Simulation summary

- clean TiN(100) slab, C atom (bonded to N and 2 C; 4.2 Å above the adsorbate-free surface's top heavy atom) of intact adsorbed benzotriazole, at a coverage of 0.86/nm²: r2SCAN on r2SCAN+rVV10 geometries Bader charge of C (ground state) 0.36 e
- monoclinic HfO2(-111) hydroxylated to 2.3 bridged and 2.3 terminal OH groups/nm², C atom (in C5HF6O2; bonded to 3 F and C; one of 2 alike) of reacted hexafluoroacetylacetone (enol) (split into C5HF6O2 (on Hf) and H (on O)), at a coverage of 0.76/nm²: r2SCAN on r2SCAN+rVV10 geometries (remark: other products may be lower) Bader charge of C (ground state) 1.85 e, Bader charge of C (with the core hole, counting its charge) 0.90 e, adsorbate's gain of Bader electrons with the core hole (which overstates the charge transfer) 0.11, range of the initial-state C 1s shifts over the like atoms (highest less lowest) 0.21 eV